Fe2Ni10AsP [I4/mmm]
functional: DFT (PBEsol)
density of electronic states g(E) within roughly 0.4 eV on either side of the Fermi level: 0.669 states/eV per atom
spin polarisation near the Fermi level: -36.47 %
largest on-site spin moment: 3.027 μB
magnetocrystalline anisotropy energy (positive for an easy axis): -0.013 meV atom⁻¹
uniaxial magnetocrystalline anisotropy constant Ku (positive for easy axis): -0.187 MJ/m³
local orbital moment on the most magnetic species: 0.056 μB

Pd5HgSe [P4/mmm, tetragonal], neutral V(Hg) defect, 28-atom cell
functional: HSE06 hybrid DFT
density of electronic states g(E) within roughly 0.4 eV on either side of the Fermi level: 0.287 states/eV per atom

Y6As2SbBi3 [P-1, triclinic], neutral Sb(As) defect, 36-atom cell
functional: r²SCAN+D3(BJ)
density of electronic states g(E) within roughly 0.4 eV on either side of the Fermi level: 0.136 states/eV per atom

Co4NiCu [P-6, hexagonal]
functional: DFT (PBEsol)
density of electronic states g(E) within roughly 0.4 eV on either side of the Fermi level: 1.027 states/eV per atom
spin polarisation near the Fermi level: -65.80 %
largest on-site spin moment: 1.675 μB

RhZn7 [Fm-3m, cubic], Ir(Rh) defect, 1 in 4
functional: r²SCAN+SOC
density of electronic states g(E) within roughly 0.4 eV on either side of the Fermi level: 0.327 states/eV per atom

NbNi2Al [P63/mmc], Cd substituting for Al, 1 in 8
functional: LDA (VWN)
remark: doubtful: the average over energy may be far from the value at the Fermi level itself, and can even change the other way
density of electronic states g(E) within roughly 0.4 eV on either side of the Fermi level: 0.614 states/eV per atom

ScNbPd14 [P4/mmm, tetragonal], neutral V(Pd) defect (site 1 of 5), 32-atom cell
functional: r2SCAN meta-GGA
density of electronic states g(E) within roughly 0.4 eV on either side of the Fermi level: 0.957 states/eV per atom

Ca4Ir [I4_1/amd, tetragonal], (001) facet, 8.1 Å film
functional: HSE06 hybrid DFT
density of electronic states g(E) within roughly 0.4 eV on either side of the Fermi level: 0.551 states/eV per atom

Ta4AlSi [P4/mcc, tetragonal], Mo(Ta) defect, 1 in 16
functional: r2SCAN meta-GGA
density of electronic states g(E) within roughly 0.4 eV on either side of the Fermi level: 0.567 states/eV per atom

Ag3Cu [P4/nmm], Au substituting for Cu, 25% Au
functional: TPSS
density of electronic states g(E) within roughly 0.4 eV on either side of the Fermi level: 0.277 states/eV per atom

Bi2Te3-type In2Te3 [R-3m], Ge substituting for Te (6-fold site), 1 in 21
functional: rev-vdW-DF2
density of electronic states g(E) within roughly 0.4 eV on either side of the Fermi level: 0.487 states/eV per atom

Cu3AsTe4 [Pmn21]
functional: HSE06 hybrid DFT
density of electronic states g(E) within roughly 0.4 eV on either side of the Fermi level: 0.134 states/eV per atom

Sc3Pd2Al4 [P-6, hexagonal]
functional: r2SCAN meta-GGA
density of electronic states g(E) within roughly 0.4 eV on either side of the Fermi level: 0.399 states/eV per atom

Nb3WMn8 [P3m1, trigonal]
functional: r2SCAN meta-GGA
density of electronic states g(E) within roughly 0.4 eV on either side of the Fermi level: 1.353 states/eV per atom

Ta5Si3N [P63/mcm]
functional: r2SCAN meta-GGA
density of electronic states g(E) within roughly 0.4 eV on either side of the Fermi level: 0.343 states/eV per atom

Cu6InSn [P-6m2]
functional: AM05
density of electronic states g(E) within roughly 0.4 eV on either side of the Fermi level: 0.288 states/eV per atom

RuIr3S8 [R-3]
functional: revTPSS
density of electronic states g(E) within roughly 0.4 eV on either side of the Fermi level: 0.609 states/eV per atom

Ta3W3S6SbTe5 [Cm], far pair
functional: rVV10
density of electronic states g(E) within roughly 0.4 eV on either side of the Fermi level: 0.540 states/eV per atom

CaZrIr4Si4 [P4/mmm, tetragonal], Ru(Ir) defect, 1 in 12
functional: HSE06 hybrid DFT
density of electronic states g(E) within roughly 0.4 eV on either side of the Fermi level: 0.255 states/eV per atom

Rh2AgZn3 [Cmmm], neutral Zn vacancy (14-fold site), 24-atom cell
functional: WC
density of electronic states g(E) within roughly 0.4 eV on either side of the Fermi level: 0.367 states/eV per atom

Mg2Au3Ag4 [C2/m, monoclinic]
functional: DFT (PBEsol)
density of electronic states g(E) within roughly 0.4 eV on either side of the Fermi level: 0.258 states/eV per atom

Y2PtCu4Ga3 [P-4m2, tetragonal]
functional: optB88-vdW
density of electronic states g(E) within roughly 0.4 eV on either side of the Fermi level: 0.539 states/eV per atom

HfMo11Ge4 [Cc, monoclinic], far pair
functional: DFT-LDA
density of electronic states g(E) within roughly 0.4 eV on either side of the Fermi level: 0.487 states/eV per atom

Ta2AgF12 [P-1, triclinic], O(F) defect (site 4 of 6), 1 in 24
functional: r²SCAN+D3(BJ)-ATM
density of electronic states g(E) within roughly 0.4 eV on either side of the Fermi level: 0.117 states/eV per atom